Computed values

(CO2)(TeF6) (Cmmm), (010) surface by r2SCAN+rVV10 -> surface energy per unit area 0.11 J m-2